DFT results

Formula & System & Functional & Remark & Smallest-magnitude principal value of the ⁶⁹Ga hyperfine tensor [MHz] & ⁶⁹Ga A-tensor eigenvalue of intermediate magnitude [MHz] & ⁶⁹Ga principal hyperfine coupling constant (largest in magnitude) [MHz] \\
\hline
α-gallium nitride & V$_\text{Ga}$, charge 0, spin 3/2, about C3v symmetry, nucleus: Ga with 4 N at 1.94 to 1.96 Å, 4.93 Å from the atom with the most spin & DFT-HSE06 & the isotropic part lacks core polarization & -2.83 & -2.83 & -3.00 \\